compound, case, method, remark, result
the reaction RuOF4* → RuOF3* + F* on Ru(0001) precovered with 15.7 Zn per nm², 1.02 nm² cell, harmonic transition-state theory on r2SCAN+rVV10//rev-vdW-DF2, "the same calculation in rev-vdW-DF2 missed its lab check on clean surfaces' barriers; an adsorbed state may be short-lived; the barrier may be far too high, as the path may not begin at the reactant's lowest pose; may be too fast, as any rise to the separated fragments isn't counted", log10 of the forward rate constant in s⁻¹ at 200 °C 10.0; log10 of the forward rate constant in s⁻¹ at 300 °C 10.4; log10 of the forward rate constant in s⁻¹ at 400 °C 10.7
decomposition of NbBr5* to NbBr4* + Br* over silicon-terminated NbSi2(10-12) with preadsorbed hydrogen (9.8 atoms/nm²), A = 1.53 nm², harmonic transition-state theory on r2SCAN+rVV10//rev-vdW-DF2, "the same calculation in rev-vdW-DF2 missed its lab check on clean surfaces' barriers; the surface itself rearranges; the layer rearranges into a higher form than its reference, and a lower one may exist; it may split as it lands; may be too fast, as any rise to the separated fragments isn't counted", log10 of the forward rate constant in s⁻¹ at 200 °C 11.5; log10 of the forward rate constant in s⁻¹ at 300 °C 11.7; log10 of the forward rate constant in s⁻¹ at 400 °C 11.9
reaction Mo(cyclo[CCHCHCHCH])(Cp)* → Mo(Cp)* + cyclo[CCHCHCHCH]* on Si-terminated hexagonal MoSi2(10-11), -, harmonic transition-state theory on optB88-vdW//rev-vdW-DF2, the same calculation in rev-vdW-DF2 missed its lab check on barriers; the saddle has no imaginary mode on a rigid slab, "log10 of the forward rate constant in s⁻¹ at 200 °C 9.4; log10 of the forward rate constant in s⁻¹ at 300 °C 10.0; log10 of the forward rate constant in s⁻¹ at 400 °C 10.4; log10 of the reverse rate constant in s⁻¹ at 300 °C, per site at unit coverages 7.0"
the reaction CH3OH* + O* → CH3O* + OH* on Mo(110) precovered with 6.2 O per nm², 1.12 nm² cell, harmonic transition-state theory on r2SCAN+rVV10//rev-vdW-DF2, the same calculation in rev-vdW-DF2 missed its lab check on clean surfaces' barriers, "lg(k_f/s⁻¹) at 200 °C, site-normalised, unit coverages 9.9; lg(k_f/s⁻¹) at 300 °C, site-normalised, unit coverages 10.5; lg(k_f/s⁻¹) at 400 °C, site-normalised, unit coverages 10.8; log10 of the reverse rate constant in s⁻¹ at 300 °C, per site at unit coverages 5.2"
the reaction Rh(acac)(CO)2* → Rh(CH3C(O)CHC(CH2)O)(CO)2* + H* on Rh(100), acac: acetylacetonate, harmonic transition-state theory on rev-vdW-DF2, this method missed its lab check on barriers, "log10 of the forward rate constant in s⁻¹ at 200 °C 9.2; log10 of the forward rate constant in s⁻¹ at 300 °C 9.9; log10 of the forward rate constant in s⁻¹ at 400 °C 10.5; log10 of the reverse rate constant in s⁻¹ at 300 °C, per site at unit coverages 7.6; reactive sticking coefficient at 300 °C (log10) 0.0"
surface reaction Ir(CH2CHCH2)3(ads) → Ir(CH2CHCH2)2(ads) + CH2CHCH2(ads) on NH-covered Ir(111) (3.7 NH per nm²), A = 1.61 nm², harmonic transition-state theory on optB88-vdW//rev-vdW-DF2, "the same calculation in rev-vdW-DF2 missed its lab check on clean surfaces' barriers; the layer rearranges into a lower form than its reference; counts from the reactant's rearranged layer; the top may be too high, as its layer is in a higher form than the reactant's; the search may have missed a lower arrangement of the layer; DFT didn't follow the whole path; the saddle is mainly another motion than the bond's breaking; may be too fast, as any rise to the separated fragments isn't counted", log10 of the forward rate constant in s⁻¹ at 200 °C 4.8; log10 of the forward rate constant in s⁻¹ at 300 °C 6.3; log10 of the forward rate constant in s⁻¹ at 400 °C 7.4
elementary step CH2NH2* → CHNH2* + H* on the Al/Cu-terminated θ-CuAl2(101) surface, -, harmonic transition-state theory on optB88-vdW//rev-vdW-DF2, the same calculation in rev-vdW-DF2 missed its lab check on barriers, "log10 of the forward rate constant in s⁻¹ at 200 °C -0.6; log10 of the forward rate constant in s⁻¹ at 300 °C 1.7; log10 of the forward rate constant in s⁻¹ at 400 °C 3.4; log10 of the reverse rate constant in s⁻¹ at 300 °C, per site at unit coverages 5.8"
reaction Ta(N(CH3)2)5(NH3)* → Ta(HN(CH3)2)(N(CH3)2)4(NH2)* on N-terminated ε-TaN(10-11), -, harmonic transition-state theory on r2SCAN+rVV10//rev-vdW-DF2, the same calculation in rev-vdW-DF2 missed its lab check on barriers; further bonds break past the saddle, "log10 of the forward rate constant in s⁻¹ at 200 °C 7.8; log10 of the forward rate constant in s⁻¹ at 300 °C 8.2; log10 of the forward rate constant in s⁻¹ at 400 °C 8.4; log10(k_−1/s⁻¹), reverse step, T = 300 °C -0.4"
reaction TiCpCl3* → TiCpCl2* + Cl* on Si-terminated C54-TiSi2(111) precovered with 3.3 (Cp) per nm², A = 1.82 nm², harmonic transition-state theory on optB88-vdW//rev-vdW-DF2, "the same calculation in rev-vdW-DF2 missed its lab check on clean surfaces' barriers; only an estimate, as no saddle converged; may be too fast, as any rise to the separated fragments isn't counted", log10 of the forward rate constant in s⁻¹ at 200 °C 1.3; log10 of the forward rate constant in s⁻¹ at 300 °C 3.4; log10 of the forward rate constant in s⁻¹ at 400 °C 4.8; decadic logarithm of the reactive sticking coefficient at 300 °C in the absence of blocking by the layer -6.8
elementary step *SiCl2I → *SiClI + *Cl on the Ni/Si-terminated (010) facet of NiSi in the cell setting with b < a < c, -, harmonic transition-state theory on rev-vdW-DF2, this method missed its lab check on barriers, "log10 of the forward rate constant in s⁻¹ at 200 °C 11.2; log10 of the forward rate constant in s⁻¹ at 300 °C 11.5; log10 of the forward rate constant in s⁻¹ at 400 °C 11.7; log10 of the reverse rate constant in s⁻¹ at 300 °C, per site at unit coverages 4.4"
the reaction Al(CH3CH(CH2)CH3)2(Cp)* → Al(CH3CH(CH2)CH3)2* + (Cp)* on Al/Rh-terminated RhAl(110), -, harmonic transition-state theory on rev-vdW-DF2, "this method missed its lab check on barriers; an adsorbate's ring lies on the surface, and has nearly left its metal; no saddle was found on the path", log10 of the forward rate constant in s⁻¹ at 200 °C 12.9; log10 of the forward rate constant in s⁻¹ at 300 °C 13.0; log10 of the forward rate constant in s⁻¹ at 400 °C 13.0
dissociation of Al(N(CH3)2)Cl2* into Al(N(CH3)2)Cl* and Cl* on Al-terminated NiAl(100), -, harmonic transition-state theory on rev-vdW-DF2, this method missed its lab check on barriers, "log10 of the forward rate constant in s⁻¹ at 200 °C 10.3; log10 of the forward rate constant in s⁻¹ at 300 °C 10.7; log10 of the forward rate constant in s⁻¹ at 400 °C 11.1; log10 of the reverse rate constant in s⁻¹ at 300 °C, per site at unit coverages 9.1; reactive sticking coefficient at 300 °C (log10) 0.0"
reaction Ru(Me-amd)2* + H* → Ru(Me-amd)* + HMe-amd* on Al/Ru-terminated RuAl(110), "HMe-amd: N,N'-dimethylacetamidine, Me-amd: N,N'-dimethylacetamidinate", harmonic transition-state theory on RPBE//rev-vdW-DF2, "the saddle is only one stage's, and another may be higher; the barrier may be far too high, as the path may not begin at the reactant's lowest pose; DFT didn't follow the whole path", "lg(k_f/s⁻¹) at 200 °C, site-normalised, unit coverages -12.7; lg(k_f/s⁻¹) at 300 °C, site-normalised, unit coverages -8.1; lg(k_f/s⁻¹) at 400 °C, site-normalised, unit coverages -4.9; log10 of the reverse rate constant in s⁻¹ at 300 °C, per site at unit coverages -8.7"
the reaction SiHCl3* → SiHCl2* + Cl* on Co/Si-terminated CoSi(100) precovered with 1.3 iPr-amd per nm², "1.56 nm² cell, iPr-amd: N,N'-diisopropylacetamidinate", harmonic transition-state theory on optB88-vdW//rev-vdW-DF2, the same calculation in rev-vdW-DF2 missed its lab check on clean surfaces' barriers; the saddle is mainly another motion than the bond's breaking, "log10 of the forward rate constant in s⁻¹ at 200 °C 11.3; log10 of the forward rate constant in s⁻¹ at 300 °C 11.5; log10 of the forward rate constant in s⁻¹ at 400 °C 11.7; log10 of the reverse rate constant in s⁻¹ at 300 °C, per site at unit coverages -1.2"
reaction Pt(CH2CHCH2)2* → Pt(CH2CHCH2)* + CH2CHCH2* on Si-terminated PtSi(011) (axes b < a < c) precovered with 3.8 N(CH3)2 per nm², A = 1.58 nm², harmonic transition-state theory on RPBE//rev-vdW-DF2, "may be too fast, as any rise to the separated fragments isn't counted; the reactant is unbound in this method, so this means little", log10 of the forward rate constant in s⁻¹ at 200 °C 11.3; log10 of the forward rate constant in s⁻¹ at 300 °C 11.6; log10 of the forward rate constant in s⁻¹ at 400 °C 11.8
reaction Al(MeCp)Cl2* → AlCl2* + (MeCp)* on Al-terminated D023-ZrAl3(110), -, harmonic transition-state theory on rev-vdW-DF2, this method missed its lab check on barriers, "log10 of the forward rate constant in s⁻¹ at 200 °C 8.6; log10 of the forward rate constant in s⁻¹ at 300 °C 9.3; log10 of the forward rate constant in s⁻¹ at 400 °C 9.9; log10 of the reverse rate constant in s⁻¹ at 300 °C, per site at unit coverages 9.5; reactive sticking coefficient at 300 °C (log10) 0.0"
"adsorbed CH2OH → adsorbed HCHO + adsorbed H on η2-CuAl(001) with Al/Cu termination, lattice axes labelled so that b < c < a", -, harmonic transition-state theory on r2SCAN+rVV10//rev-vdW-DF2, the same calculation in rev-vdW-DF2 missed its lab check on barriers, "log10 of the forward rate constant in s⁻¹ at 200 °C 6.6; log10 of the forward rate constant in s⁻¹ at 300 °C 7.7; log10 of the forward rate constant in s⁻¹ at 400 °C 8.5; log10 of the reverse rate constant in s⁻¹ at 300 °C, per site at unit coverages 4.1"
reaction Sc(Me-amd)Cp2* → ScCp2* + Me-amd* on Sc/Si-terminated ScSi(010) (axes c < a < b), "Me-amd: N,N'-dimethylacetamidinate", harmonic transition-state theory on r2SCAN+rVV10//rev-vdW-DF2, "the same calculation in rev-vdW-DF2 missed its lab check on barriers; an adsorbate's ring lies on the surface, and has nearly left its metal", log10 of the forward rate constant in s⁻¹ at 200 °C 4.9; log10 of the forward rate constant in s⁻¹ at 300 °C 6.5; log10 of the forward rate constant in s⁻¹ at 400 °C 7.6
the reaction Al(C2H5)2Cl* → Al(C2H5)2* + Cl* on Al-terminated Ni2Al3(10-11), -, harmonic transition-state theory on r2SCAN+rVV10//rev-vdW-DF2, the same calculation in rev-vdW-DF2 missed its lab check on barriers, "log10 of the forward rate constant in s⁻¹ at 200 °C 9.8; log10 of the forward rate constant in s⁻¹ at 300 °C 10.2; log10 of the forward rate constant in s⁻¹ at 400 °C 10.4; log10 of the reverse rate constant in s⁻¹ at 300 °C, per site at unit coverages 7.8; reactive sticking coefficient at 300 °C (log10) 0.0"
cyclo[C(O)CCHCH2CHCCH2CH2]* → CCHCH2CHCCH2CH2CO* on Pt(111), -, harmonic transition-state theory on r2SCAN+rVV10//rev-vdW-DF2, the same calculation in rev-vdW-DF2 missed its lab check on barriers, "log10 of the forward rate constant in s⁻¹ at 200 °C 3.8; log10 of the forward rate constant in s⁻¹ at 300 °C 5.5; log10 of the forward rate constant in s⁻¹ at 400 °C 6.7; log10(k_−1/s⁻¹), reverse step, T = 300 °C -2.4"
the reaction HfCp2(NH)* → HfCp2* + NH* on Hf/N-terminated HfN(100), -, harmonic transition-state theory on optB88-vdW//rev-vdW-DF2, "the same calculation in rev-vdW-DF2 missed its lab check on barriers; an adsorbate's ring lies on the surface, and has nearly left its metal; the barrier may be far too high, as the path may not begin at the reactant's lowest pose", log10 of the forward rate constant in s⁻¹ at 200 °C -10.5; log10 of the forward rate constant in s⁻¹ at 300 °C -6.5; log10 of the forward rate constant in s⁻¹ at 400 °C -3.6
the reaction Co(PF3)3* → Co(PF3)2* + PF3* on Co/Si-terminated CoSi2(110), -, harmonic transition-state theory on optB88-vdW//rev-vdW-DF2, the same calculation in rev-vdW-DF2 missed its lab check on barriers, "log10 of the forward rate constant in s⁻¹ at 200 °C 4.3; log10 of the forward rate constant in s⁻¹ at 300 °C 5.7; log10 of the forward rate constant in s⁻¹ at 400 °C 6.8; log10 of the reverse rate constant in s⁻¹ at 300 °C, per site at unit coverages 2.8"
dissociation of adsorbed SiCl4 into adsorbed SiCl3 and Cl on the Si/Ti-terminated Ti5Si3(0001) surface, -, harmonic transition-state theory on rev-vdW-DF2, "this method missed its lab check on barriers; the program warned about an electronic state; the barrier may be too low, as DFT didn't follow the whole path", "log10 of the forward rate constant in s⁻¹ at 200 °C 12.2; log10 of the forward rate constant in s⁻¹ at 300 °C 12.2; log10 of the forward rate constant in s⁻¹ at 400 °C 12.3; log10 of the reverse rate constant in s⁻¹ at 300 °C, per site at unit coverages -8.5; reactive sticking coefficient at 300 °C (log10) 0.0"
WF6 + Al → WF5 + AlF reaction with all species adsorbed on W(110), -, harmonic transition-state theory on rev-vdW-DF2, "this method missed its lab check on barriers; an adsorbed state has a lower form, perhaps behind a barrier; the saddle is only one stage's, and another may be higher; DFT didn't follow the whole path", "lg(k_f/s⁻¹) at 200 °C, site-normalised, unit coverages 10.1; lg(k_f/s⁻¹) at 300 °C, site-normalised, unit coverages 10.5; lg(k_f/s⁻¹) at 400 °C, site-normalised, unit coverages 10.8"